GW (G0W0@HSE06) gives LaTeI in P4/nmm a calculated minimum direct band gap of 1.385 eV.
HISS predicts that Ti2Tl in I4/mmm (remark: without LO-TO splitting) has a maximum zone-center phonon frequency (no LO-TO splitting) of 281 cm⁻¹.